Computed values

## a-InGaZnO4 at a low density of 4.75 g/cm³, In atom (bonded to 5 O at 2.06 to 2.22 Å), no defects, quench #3
HSE06 on r2SCAN geometries results
remark: such values missed their lab check, which had only other elements; a learned potential made the glass
C_Q(¹¹⁵In): 199 MHz

## a-In–Ga–Zn–O with cation ratio In:Ga:Zn = 4:1:1, In atom (bonded to 5 O at 2.04 to 2.30 Å), no defects, quench #2
HSE06 on r2SCAN geometries results
remark: such values missed their lab check, which had only other elements; a learned potential made the glass
C_Q(¹¹⁵In): 357 MHz

## a-In–Ga–Zn–O with cation ratio In:Ga:Zn = 4:2:3, In atom (bonded to 5 O and 1 H; to 6 O without the defect; 2.05 Å from the defect) at an O vacancy holding two H (charge +2; as one H on metal and a hydroxyl; the missing O was bonded to 3 In; nearest metals In at 2.0 Å, In at 2.2 Å, In at 2.2 Å, Ga at 3.0 Å and Zn at 3.1 Å)
LAK on r2SCAN geometries results
remark: such values missed their lab check, which had only other elements; a learned potential made the glass
C_Q(¹¹⁵In): -296 MHz

## a-In–Ga–Zn–O with cation ratio In:Ga:Zn = 2:2:1, In atom (bonded to 6 O at 2.04 to 2.50 Å), no defects, quench #8
r2SCAN with semicore states results
remark: such values missed their lab check, which had only other elements; a learned potential made the glass
C_Q(¹¹⁵In): -322 MHz

## a-In–Ga–Zn–O with cation ratio In:Ga:Zn = 3:1:2, In atom (bonded to 6 O; 2.60 Å from the defect) at interstitial H (charge -1; as a hydroxyl; nearest metals Zn at 2.2 Å, In at 2.4 Å, In at 2.6 Å, In at 2.7 Å and Ga at 3.0 Å)
LAK on r2SCAN geometries results
remark: such values missed their lab check, which had only other elements; a learned potential made the glass; metals trap two of the electrons, and in HSE06 such forms are almost never as stable as charge +1
C_Q(¹¹⁵In): -216 MHz

## a-In–Ga–Zn–O with cation ratio In:Ga:Zn = 1:3:2, In atom (bonded to 5 O; 3.87 Å from the defect) at an O vacancy holding one H (charge +1; as H on metal; the missing O was bonded to 2 In, 1 Ga and 1 Zn; nearest metals Ga at 1.7 Å, In at 2.1 Å, In at 2.6 Å, Zn at 2.6 Å and Ga at 3.7 Å)
r²SCAN results
remark: such values missed their lab check, which had only other elements; a learned potential made the glass
C_Q(¹¹⁵In): -241 MHz
quadrupole asymmetry parameter η: 0.44

## a-In–Ga–Zn–O with cation ratio In:Ga:Zn = 5:1:3, In atom (bonded to 5 O; 3.59 Å from the defect) at an O vacancy holding one H (charge -1; as H on metal; the missing O was bonded to 3 In and 1 Zn; nearest metals In at 1.9 Å, Zn at 2.3 Å, In at 2.3 Å, In at 2.5 Å and In at 3.7 Å)
HSE06 on r2SCAN geometries results
remark: such values missed their lab check, which had only other elements; a learned potential made the glass; it may ionize in a larger cell; metals trap two of the electrons, and in HSE06 such forms are almost never as stable as charge +1
C_Q(¹¹⁵In): -268 MHz

## a-In–Ga–Zn–O with cation ratio In:Ga:Zn = 2:1:1, In atom (bonded to 5 O; 3.30 Å from the defect) at interstitial H (charge -1; as H on metal; nearest metals Zn at 1.7 Å, Zn at 1.7 Å, In at 2.5 Å, Ga at 3.0 Å and Zn at 3.2 Å)
LAK on r2SCAN geometries results
remark: such values missed their lab check, which had only other elements; a learned potential made the glass; usually not the lowest form at this charge
C_Q(¹¹⁵In): 275 MHz

## a-In–Ga–Zn–O with cation ratio In:Ga:Zn = 1:2:1, In atom (bonded to 5 O; 2.73 Å from the defect) at interstitial H (charge +1; as a hydroxyl; nearest metals Zn at 2.3 Å, Ga at 2.5 Å, In at 2.7 Å, Zn at 2.8 Å and Ga at 3.0 Å)
r²SCAN results
remark: such values missed their lab check, which had only other elements; a learned potential made the glass; includes a lasting rearrangement of the glass
C_Q(¹¹⁵In): 180 MHz
quadrupole asymmetry parameter η: 0.68

## a-InZnO (In:Zn = 1:3), In atom (bonded to 5 O; 2.59 Å from the defect) at interstitial H (charge +1; as a hydroxyl; nearest metals Zn at 2.1 Å, Zn at 2.4 Å, In at 2.6 Å, In at 2.7 Å and Zn at 2.7 Å)
r²SCAN results
remark: such values missed their lab check, which had only other elements; a learned potential made the glass; includes a lasting rearrangement of the glass
C_Q(¹¹⁵In): -181 MHz
quadrupole asymmetry parameter η: 0.41

## a-InGaO (In:Ga = 3:1), In atom (bonded to 6 O; 3.91 Å from the defect) at interstitial H (charge +1; as a hydroxyl; nearest metals In at 2.7 Å, In at 2.8 Å, In at 2.8 Å, Ga at 3.0 Å and In at 3.2 Å)
r²SCAN results
remark: such values missed their lab check, which had only other elements; a learned potential made the glass; includes a lasting rearrangement of the glass
C_Q(¹¹⁵In): -230 MHz
quadrupole asymmetry parameter η: 0.78

## amorphous In2O3, In atom (bonded to 5 O; 3.33 Å from the defect) at an O vacancy holding two H (charge 0; as two H on metals; the missing O was bonded to 4 In; nearest metals In at 2.1 Å, In at 2.4 Å, In at 2.7 Å, In at 2.8 Å and In at 3.5 Å)
HSE06 on r2SCAN geometries results
remark: such values missed their lab check, which had only other elements; a learned potential made the glass; includes a lasting rearrangement of the glass
C_Q(¹¹⁵In): -294 MHz

## amorphous In-Ga oxide (In:Ga = 1:1), In atom (bonded to 5 O; 2.67 Å from the defect) at interstitial H (charge +1; as a hydroxyl; nearest metals Ga at 2.4 Å, In at 2.7 Å, Ga at 2.8 Å, In at 2.9 Å and In at 3.1 Å)
r²SCAN results
remark: such values missed their lab check, which had only other elements; a learned potential made the glass; includes a lasting rearrangement of the glass
C_Q(¹¹⁵In): 219 MHz
quadrupole asymmetry parameter η: 0.61

## a-InZnO (In:Zn = 1:2), In atom (bonded to 5 O at 2.05 to 2.59 Å), no defects, quench #2
r2SCAN with semicore states results
remark: such values missed their lab check, which had only other elements; a learned potential made the glass
C_Q(¹¹⁵In): 290 MHz

## a-In–Ga–Zn–O with cation ratio In:Ga:Zn = 2:1:2, In atom (bonded to 4 O and 1 H; to 5 O without the defect; 1.95 Å from the defect) at an O vacancy holding one H (charge +1; as H on metal; the missing O was bonded to 3 In and 1 Zn; nearest metals Zn at 1.8 Å, In at 2.2 Å, In at 2.4 Å, In at 2.6 Å and In at 3.2 Å)
HSE06 on r2SCAN geometries results
remark: such values missed their lab check, which had only other elements; a learned potential made the glass
C_Q(¹¹⁵In): 284 MHz

## amorphous In-Ga-Zn oxide (In:Ga:Zn = 1:1:2), In atom (bonded to 6 O; 3.63 Å from the defect) at interstitial H (charge -1; as H on metal; nearest metals Zn at 1.7 Å, Zn at 1.9 Å, In at 2.2 Å, Zn at 2.7 Å and Ga at 3.5 Å)
LAK on r2SCAN geometries results
remark: such values missed their lab check, which had only other elements; a learned potential made the glass; usually not the lowest form at this charge
C_Q(¹¹⁵In): -284 MHz